BEEF-vdW on rescaled rev-vdW-DF2 geometries gives substitutional Br at a lattice site 3.9 Å below the stepped Ru(101̄5) surface (remark: the same calculation in rev-vdW-DF2 missed its lab check on pure metals) a substitution energy ΔE_sub (Br source: HBr gas minus 0.5 H₂, Ru sink: solid Ru) of 4.28 eV.
rev-vdW-DF2//r²SCAN+rVV10 predicts that the reaction [C4H12NSi]* + Ru(tmm)(CO)3 → [C4H12NSi]Ru(tmm)(CO)2* + CO (Ru(tmm)(CO)3 = tricarbonyl(trimethylenemethane)ruthenium) at a full inhibitor layer of bis(dimethylamino)dimethylsilane (bound by SiMe2(NMe2)2 + H* → SiC4H12N* + C2H7N; 2.0 per nm²), less one molecule per cell, on a-TiO₂ (4.1 OH/nm²) (1.46 nm² surface unit cell) (remark: not checked against measurements; one patch of a glass that a learned potential made) has a ΔE_rxn (separated reactants → adsorbed products) of 1.03 eV and a ΔE_r for non-interacting reactants going to non-interacting products of 1.24 eV.
r2SCAN gives Cl at the coincidence boundary between Mo (110) and Ru (0001) (substituting on the most compressed Mo site, one solute atom per 1.05 nm², matched at 15:16 surface cells, rotated by 24.7°, Ru strained by 3% and 0.9%) (remark: not checked against measurements; an idealized interface, with no sites tried inside the Ru) a segregation energy ΔE_seg from a bulk Mo substitutional site (negative if bound) of -0.75 eV.
CCSD(T)//PBE0-D3(BJ) gives the gas-phase reaction CH3NH2 → CH2NH2 + H (remark: not checked against measurements) a heat of reaction, ΔH, at 298 K of 388.0 kJ mol⁻¹.
HSE06-D3(BJ)//r²SCAN+rVV10 predicts that the reaction H* → H(g) (desorption of a radical) at a surface Ga atom on otherwise clean GaAs(110) surface (adjacent to a bare arsenic site, in-plane cell area 1.35 nm²) (remark: not checked against measurements) has a ΔE_des of 1.51 eV.
transition-state theory on optB88-vdW//r²SCAN+rVV10 gives the reaction MoO2Cl2 → MoO2Cl* + Cl* at a full inhibitor layer of acetylacetone (enol) (bound by Hacac → C5H7O2* + ½ H2; 3.4 per nm²), less one molecule per cell, on clean TiN(100) (cell footprint 1.78 nm², gas pressure set to 10 Pa) (remark: not checked against measurements; from a constrained structure, not a true saddle; its electronic state is in doubt; the adsorbed precursor is ionized, so this holds only at about one per cell; the rate leaves out the wait in a deeper state, so may be far too fast; the top may be a constrained point on the way into the layer; with estimated vibrations) an Arrhenius activation energy E_a with the adsorbed state as initial state, T = 400 °C of 0.22 eV and a log10(k/s⁻¹) from the adsorbed state at 400 °C of 10.5.
LAK on r²SCAN geometries gives an In atom (bonded to 4 O; 2.84 Å from the defect) at interstitial H (charge +1; as a hydroxyl; nearest metals Zn at 2.5 Å, Zn at 2.6 Å, In at 2.6 Å, In at 2.6 Å and In at 2.8 Å) in amorphous oxide with a metal composition of In:Ga:Zn = 5:1:6 (remark: such values missed their lab check, which had only other elements; a learned potential made the glass; the sign means little, as η is near 1) a ¹¹⁵In NMR quadrupolar coupling parameter C_Q of 184 MHz.
r²SCAN on r²SCAN+rVV10 geometries gives one Kr atom in carbon-doped oxide (SiCOH) with two CH3 for every three Si (amorphous Si₂₇C₁₈O₄₅H₅₄ model) (one amorphous cell, at the diffusion path's bottleneck, nearest atom 1.68 Å from its center in the gas-free matrix, minimum penetrant–matrix distance Kr–H 2.74 Å) (remark: not checked against measurements; the glass is a bond-switching model) a permeation barrier (highest point on the lowest-barrier path through the glass, relative to the free gas) of 0.57 eV and an activation energy for diffusion, from the most stable site to the top of the easiest path through the glass of 0.60 eV.
PBEsol ΔSCF on r²SCAN+rVV10 geometries predicts that an N atom (in C10H31N5Ta; bonded to H, 2 C and Ta; donating an H bond to O) of reacted Ta(NMe2)5 (turned into C10H31N5Ta (with H from the slab, on Ga and O)) on amorphous InGaZnO4 with 6.9 OH per nm² (coverage 0.86 per nm²) (remark: not checked against measurements; one small patch, and a learned potential made the glass; the surface is metastable, as it has a lower form; other products may be lower) has a core-level N 1s binding-energy shift (relative to N bonded to 2 C and Ta in gaseous Ta(NMe2)5, the mean over its unlike such atoms) of 0.87 eV.
ωB97M-V//ωB97X-D3(BJ) predicts that the gas-phase dissociation SH(OEt)⁻ → SH + OEt⁻ (remark: not checked against measurements) has a ΔE_diss(0 K) of 1.21 eV.
optB88-vdW//rev-vdW-DF2 gives the reaction NH2* → NH* + H* on Mo/Si-terminated tetragonal MoSi2(110) (remark: not checked against measurements) a reaction energy with each species adsorbed separately of -0.25 eV.
PBEsol + Boltzmann transport with a constant relaxation time predicts that LaGa₂ (No. 191) (r2SCAN-relaxed structure) (remark: the same calculation in r2SCAN missed its lab check on Hall coefficients for a constant mean free path; the lattice has imaginary phonons at 295 K in one or more functionals; a component's sign depends on the scattering that is assumed) has an ordinary Hall coefficient R_0 at 295 K in a weak field parallel to a (negative for electron-like carriers) of 2.61 ×10⁻¹⁰ m³/C, a low-field ordinary Hall coefficient R_H at 295 K for B ∥ c of 3.65 ×10⁻¹⁰ m³/C and a low-field ordinary Hall constant at 295 K, averaged over field directions (positive if hole-like) of 2.96 ×10⁻¹⁰ m³/C.
rev-vdW-DF2//r²SCAN+rVV10 predicts that the reaction MoO2(acac)2 → MoO(acac)2* + O* (MoO2(acac)2 = bis(acetylacetonato)dioxomolybdenum) at a full inhibitor layer of bis(dimethylamino)dimethylsilane (bound by SiMe2(NMe2)2 → SiC6H17N2* + ½ H2; 2.0 per nm²) on Mo(110) (clean surface) (1.54 nm² surface unit cell) (remark: not checked against measurements; the inhibitors move aside, over an unknown barrier) has a ΔE_rxn (separated reactants → adsorbed products) of -0.63 eV.
r²SCAN on HSE06 geometries predicts that an oxygen interstitial (Oᵢ) in β-Ga₂O₃ (charge -1, spin 1/2, about Ci symmetry, nucleus: Ga with 6 O at 1.87 to 2.11 Å, 3.43 Å from the atom with the most spin, mean of 2 alike) (remark: this charge is never the stable one) has a nuclear quadrupole coupling constant (NQCC) of gallium-69 of -20.2 MHz and a net spin within the atom's Voronoi cell of -0.001 electrons.
r²SCAN+rVV10 predicts that the reaction N-H* + Ru(EtCp)(dmpd) → N-Ru(dmpd)* + EtCpH (Ru(EtCp)(dmpd) = (2,4-dimethylpentadienyl)(ethylcyclopentadienyl)ruthenium) on amorphous Si₃N₄ surface with 4.3 NH₂ nm⁻² and 4.3 NH nm⁻² (1.16 nm² surface unit cell) (remark: not checked against measurements; its edge-sharing tetrahedra may be unusually reactive; one patch of a glass that a learned potential made; the slab has a lower form) has a ΔE_rxn (separated reactants → adsorbed products) of 0.61 eV, a ΔE_r for non-interacting reactants going to non-interacting products of 1.54 eV and an energy required to desorb the gaseous product of 0.92 eV.
r²SCAN+rVV10 gives Me2O adsorbed on bare Cu(111) (intact molecule, surface coverage 1.14 nm^-2) a minimum O-Cu distance between adsorbate O and surface Cu of 2.21 Å and a largest C-O bond length change, adsorbed minus free molecule of 0.018 Å.
r²SCAN+rVV10 predicts that monoclinic Hf₀.₅Zr₀.₅O₂ of space group P21/c doped with La (3.12% of cation sites) and Y (3.12% of cation sites), compensated by vacancies on 1.56% of O sites (zero stress, one Hf₁₅Zr₁₅LaYO₆₃ special quasirandom structure (SQS)) (remark: not checked against measurements) has an average ion-clamped dielectric constant ε_∞ of 4.69.
DD-PBE0 + transition-state theory with r²SCAN prefactors gives H_i in a-In-Ga-Zn-O (In:Ga:Zn = 1:1:4) (156-atom model no. 2) (remark: a learned potential made the glass; the activation energy is too high, to judge by measurements) a defect diffusivity at 100 °C in charge state +1, as log10(D in cm²/s) of -18.3, a defect diffusivity at 200 °C in charge state +1, as log10(D in cm²/s) of -14.5, a defect diffusivity at 300 °C in charge state +1, as log10(D in cm²/s) of -12.2 and a defect diffusivity at 400 °C in charge state +1, as log10(D in cm²/s) of -10.6.
PBEsol predicts that Li₃Zn₂Sn₄ (No. 194) (r2SCAN-relaxed structure) has a ⟨v_F⟩ of 6.60 ×10⁵ m/s.
PBEsol on r²SCAN geometries gives K on W's site in amorphous W2N (mean over sites) (remark: not checked against measurements; a learned potential made the glass; the glass settled further at some sites) a substitution energy with bulk K and bulk W as reference states of 5.11 eV.
transition-state theory on rev-vdW-DF2//r²SCAN+rVV10 predicts that the reaction [C4H12NSi]* + Mo(CO)6 → [C4H12NSi]Mo(CO)5* + CO at a full inhibitor layer of bis(dimethylamino)dimethylsilane (bound by SiMe2(NMe2)2 + H* → SiC4H12N* + C2H7N; 2.1 per nm²), less one molecule per cell, on a-SiO₂ (4.1 OH/nm²) (cell footprint 1.45 nm², gas pressure set to 10 Pa) (remark: not checked against measurements; an unconfirmed saddle; one patch of a glass that a learned potential made; the reference layer relaxed to a lower form; the slab has a lower form; with estimated vibrations) has a log10(k/s⁻¹) from the adsorbed state at 250 °C of -3.9.
RPBE at r²SCAN's lattice predicts that aluminum-site carbon complexed with the aluminum vacancy (C(Al)–V(Al)) in corundum (Al₂O₃) (charge -3, C3 symmetry, local vibrational mode: the 2nd highest of 2) (remark: its lab check passed, but had no case like this) has a ν_harm of 944 1/cm.
r2SCAN gives LuMo6S8 (R-3) (r2SCAN structure) a resistivity–mean free path product for transport along a, constant-λ approximation of 107 ×10⁻¹⁶ Ω m², a resistivity–mean free path product for transport along c, constant-λ approximation of 22.4 ×10⁻¹⁶ Ω m² and a ρλ (constant λ, from direction-averaged σ) of 47.3 ×10⁻¹⁶ Ω m².
transition-state theory with Eckart tunneling on ωB97M-V//ωB97X-D3(BJ) predicts that the gas-phase protolysis RuCp2 + HI → RuCpI + CpH (remark: this method missed its lab check on rates) has a log10 of the high-pressure-limit rate constant (cm³ molecule⁻¹ s⁻¹) at 100 °C of -30.8, a log10 of the high-pressure-limit rate constant (cm³ molecule⁻¹ s⁻¹) at 200 °C of -26.9, a log10 of the high-pressure-limit rate constant (cm³ molecule⁻¹ s⁻¹) at 300 °C of -24.4 and a log10 of the high-pressure-limit rate constant (cm³ molecule⁻¹ s⁻¹) at 400 °C of -22.7.